First-principles data

- Y2CuZnAs2O2 [P-4m2]: DFT (r2SCAN) N(E) within ~0.2 eV of EF 0.181 states/eV per atom
- Zr2Ti2PbSb [I4mm]: DFT-PBEsol N(E) within ~0.2 eV of EF 0.843 states/eV per atom
- Ba2GaAl [R3m]: hybrid DFT (HSE06) N(E) within ~0.2 eV of EF 0.371 states/eV per atom, avg. Fermi velocity vF 3.423 10⁵ m/s
- ZnSn4SeTe4 [I4mm]: r2SCAN+rVV10 N(E) within ~0.2 eV of EF 0.109 states/eV per atom
- Ga3BN2P2 [P3m1]: hybrid DFT (HSE06) N(E) within ~0.2 eV of EF 0.037 states/eV per atom, G_VRH 85.66 GPa, polycrystalline Young's modulus (Hill) 213.9 GPa, elastic tensor component C11 257.6 GPa, elastic tensor component C12 81.40 GPa, elastic tensor component C13 62.46 GPa
- YAuInGa4 [P4/mmm]: MS2 N(E) within ~0.2 eV of EF 0.418 states/eV per atom
- VCuAu2 [I-4m2]: vdW-DF-cx (remark: not the ground state) N(E) within ~0.2 eV of EF 1.198 states/eV per atom, avg. Fermi velocity vF 1.766 10⁵ m/s, spin polarization near the Fermi level 64.61 %, largest atomic spin magnetic moment 2.061 Bohr magnetons
- V5Pt [C2/m], on the lattice of Ta5Pt: r2SCAN+SOC N(E) within ~0.2 eV of EF 1.074 states/eV per atom